Simulation summary

Compound; System; Functional; Remark; Result
a-HfO2 slab with 6.7 surface OH per nm²; "reaction [C6H5N]H* + Y(MeCp)3 → [C6H5N]Y(MeCp)2* + MeCpH (Y(MeCp)3 = tris(methylcyclopentadienyl)yttrium) at a full inhibitor layer of aniline (bound by aniline + OH* → C6H6N* + H2O; 4.2 per nm²), less one molecule per cell,, 1.19 nm² periodic slab, gas held at 10 Pa"; transition-state theory on HSE06-D3(BJ)//r²SCAN+rVV10; "not checked against measurements; an unconfirmed saddle; one patch of a glass that a learned potential made; the separated products may be too high; with estimated vibrations"; "log10 of the net rate per site in s⁻¹ at 150 °C, ignoring competing reactions -20.1; log10 of the net rate per site in s⁻¹ at 250 °C, ignoring competing reactions -16.9; log10 of the net rate per site in s⁻¹ at 350 °C, ignoring competing reactions -14.7"
clean W(110) surface; "reaction Hf(NMe2)4 → Hf(NMe2)3* + NMe2* (Hf(NMe2)4 = tetrakis(dimethylamido)hafnium) at a full inhibitor layer of butylsilane (bound by SiH3(nBu) → SiC4H11* + ½ H2; 4.7 per nm²), simulation cell cross-section 1.48 nm²"; r²SCAN+rVV10; "not checked against measurements; from a constrained structure, not a true saddle"; "transition-state energy relative to the separated reactants 5.08 eV; activation energy E_a referenced to the adsorbed state 5.70 eV; increase in TS energy caused by the inhibitor, relative to the uninhibited surface, each at its best site 8.66 eV"
TiN(100) (clean surface); "Co(CO)3(NO) adsorbed on a full inhibitor layer of aniline (bound by aniline → C6H6N* + ½ H2; 4.5 per nm²), simulation cell cross-section 1.78 nm²"; r²SCAN+rVV10; -; "shortest oxygen–hydrogen distance, from the molecule to an inhibitor 2.58 Å; z(Co, precursor) − z(top heavy atom, undisturbed layer) 3.7 Å; Bader charge of the adsorbate -0.02 e"
β-Si3N4(0001) with 6.0 OH and 6.0 NH per nm², carrying the product of O-H* + Ru(EtCp)(NC4H4) → O-Ru(EtCp)* + pyrrole; reaction Ru(EtCp)* + H2 → RuH* + EtCpH, 1.50 nm² cell, gas at 10 Pa; transition-state theory on HSE06-D3(BJ)//r²SCAN+rVV10; "not checked against measurements; a spin crossing wasn't calculated; the saddle may be that of another motion; the slab has a lower form; with estimated vibrations"; lg(k/s⁻¹) for the reaction starting from the adsorbed state, 250 °C -30.4